DFT-HSE06 gives Ag1 Dy1 O2 (R-3m, No. 166) (remark: 4f levels left out) a calculated bandgap energy of 3.74 eV.
G0W0 with spin-orbit coupling gives B-Nb2O5 (C2/c, No. 15) a calculated bandgap energy of 4.24 eV. As measured, Nb2O5 (phase not stated) has a band gap of 3.4 eV (n-type).